Simulation summary

C<sub>4</sub>H<sub>4</sub>CuN<sub>4</sub>O<sub>6</sub> (space group Pmna) was studied in r2SCAN+rVV10, where its highest phonon frequency equals 3218 cm-1, its mean phonon frequency equals 872 cm-1, its Debye temperature of the mean phonon frequency equals 1672 K, its widest phonon gap equals 1559 cm-1, its zero point energy equals 162.1 meV/atom and its isochoric specific heat at 298 K equals 0.837 J/(g K).
Within HSE06 + SOC, electrons as charge carriers in GeSbTe<sub>3</sub> (space group R-3) is found to have a Seebeck coefficient at 600 K (doping 1e+18 per cm³) of -275 μV/K, a Seebeck coefficient at 600 K (doping 1e+19 per cm³) of -164 μV/K and a Seebeck coefficient at 600 K (doping 1e+20 per cm³) of -138 μV/K.
Within r2SCAN and r2SCAN+rVV10, NbSeCl<sub>3</sub> (space group P2/c) is found to have a highest polar longitudinal frequency of 379 cm-1.
Within r2SCAN, La2Hf2O5S2 (space group I4/mmm) is found to have a highest polar longitudinal frequency of 962 cm-1.